Simulation summary

At the EAM (force field) level, Ag₃PtCu₂Al₂ (Fmmm) (remark: doubtful: it relaxed to a cell whose proportions differ from the given one's by over 8%) shows a bulk modulus of 127 GPa.

According to SevenNet-l3i5 (machine-learned potential), SrCaHf3O8 (Cm) has a bulk modulus of 112 GPa.

At the PBEsol level, TaAgAl (I4mm) shows a bulk modulus of 151 GPa.

According to PBEsol, CuGa3As2Se2 (P-4m2) has a bulk modulus of 69 GPa.

At the r2SCAN level, ordered CdSe₀.₅Te₀.₅ (P3m1) shows a bulk modulus of 44 GPa.

According to PBEsol, B2 RuHf (Pm-3m) has a bulk modulus of 216 GPa.

According to SevenNet-0 (machine-learned potential), Ta2CoP (Amm2) (remark: doubtful: it relaxed to a cell whose proportions differ from the given one's by over 8%) has a bulk modulus of 215 GPa.

At the PBEsol level, Na2AuF (R-3m) shows a bulk modulus of 47 GPa.

According to PET-OMat-S (machine-learned potential), Zr₄PdPt (P4/mmm) has a bulk modulus of 126 GPa.

According to PBEsol, Ca₄BiTeSBr (I4̄m2) has a bulk modulus of 39 GPa.

According to PBEsol, SrRhFeB2 (I-4m2) has a bulk modulus of 90 GPa.

At the PET-OMat-S (machine-learned potential) level, Ca6ZrSe2S6 (Fm-3m) shows a bulk modulus of 48 GPa.

According to r2SCAN, Cs₂SeSO₅ (P1) has a bulk modulus of 15 GPa.

According to PBEsol, Sc2NbAlC (P4/mmm) has a bulk modulus of 133 GPa.

According to SevenNet-l3i5 (machine-learned potential), Cu4TeSe5 (I4/m) has a bulk modulus of 78 GPa.

According to HSE06, IrInO₄ (I4₁md) has a bulk modulus of 218 GPa.